First-principles data

Mg$_{4}$Ni$_{3}$Mn$_{5}$O$_{16}$ (P2/m, No. 10) / r2SCAN+U / compression modulus: 140 GPa
BaZnSb$_{2}$O$_{5}$ (P$\bar{1}$, No. 2) / r2SCAN meta-GGA / E$_{f}$: -1.9 eV/atom